DFT results

With DFT-HSE06, we obtain for N on O's site with added F near the interface of amorphous Al2O3 on amorphous InGaZnO4 (6.5 Å into the amorphous InGaZnO4 from interface 1) (remark: one site in one model; includes a wider rearrangement of the stack; a lower state of another sort isn't counted; an unsure charge correction; its depth differs with its charge; not checked against measurements) a detachment energy of fluorine as a free atom, with the charge state staying at +5 of 3.02 eV.